First-principles data

Formula	Symmetry	Case	Method	Remark	Result
AgBa2O4Sc	P4/mmm, no. 123	Ti dopant on a Sc site (Ti_{Sc}), 1-in-4 replacement	r2SCAN-L	doubtful: it includes the strain energy of another functional's geometry	ΔE_sub 0.84 eV
huanzalaite (MgO4W)	-	Re dopant on a Mg site (Re_{Mg}), 1-in-4 replacement	r2SCAN+rVV10	-	ΔE_sub 6.71 eV
FeGa3	P42/mnm, no. 136	Co dopant on a Fe site (Co_{Fe}), 1-in-8 replacement	optB88-vdW	doubtful: the moment doesn't fit the electron count, so bands are partly filled on this k-mesh	net μ_spin per cell 0.854 μ_B; largest local magnetic moment (spin contribution) 0.338 μ_B
Ge4Pt3Sr2Zn	C222, no. 21	In dopant on a Ge site (In_{Ge}) (site 3 of 3), 1-in-12 replacement	optB88-vdW	-	average DOS within approximately ±0.4 eV of the Fermi level 0.421 states/eV per atom
Au2GaMgY4	C2/m, no. 12	-	r2SCAN	-	average DOS within approximately ±0.4 eV of the Fermi level 0.762 states/eV per atom
Li2AgPSe4	I-42m	-	M06-SX	-	optical absorption threshold at 10 per micron 3.219 eV; power reflection coefficient at 589 nm 18.32 %; n(589 nm) 2.496; 589 nm extinction coefficient 0.000; n(193 nm) 1.795; 193 nm extinction coefficient 1.414
TiAl2	I41/amd	-	HSEsol	-	average DOS within approximately ±0.4 eV of the Fermi level 0.326 states/eV per atom
MgTlY(10-10) slab	P-62m, no. 189	film thickness 6.5 Å	SevenNet-0 (machine-learned potential)	-	surface energy σ 0.83 J/m^2
GaLa3O6	Cmc21, no. 36	-	HSE06	-	calculated largest gap near E_F 5.509 eV; calculated energy gap between occupied and unoccupied states 5.509 eV
LuO3Sc(11-20) slab	P63/mmc, no. 194	film thickness 3.5 Å	HSE06	-	calculated bandgap 4.70 eV
AcCN2F	P21/m	(010) surface, 6.2 Å film	r2SCAN+SOC	-	E_vac − E_VBM 4.89 eV
Ca4Sr3Zn	P4/mmm, no. 123	-	PBEsol	-	C33 24.40 GPa; C44 12.22 GPa; ν_H 0.275; polycrystalline longitudinal sound velocity 3.434 km/s; aggregate shear-wave velocity V_S 1.914 km/s; Θ_D (elastic) 185.8 K
ordered Ga0.5Al0.375In0.125As0.75Sb0.25	Cm, no. 8	-	HSE06	-	electron effective mass m* 0.09 m0
Y3Zn2Al3	Cmcm	neutral Al-on-Y antisite (next to 5 Al, 6 Y and 4 Zn), 48-atom cell	HSE06	-	average DOS within approximately ±0.4 eV of the Fermi level 0.478 states/eV per atom
Ba2SrS3	P-3m1	(10-10) surface, 3.8 Å film	AM05	-	surface energy σ 0.81 J/m^2
AlB8Nb2Ta	P6/mmm, no. 191	-	PBEsol	-	average DOS within approximately ±0.4 eV of the Fermi level 0.244 states/eV per atom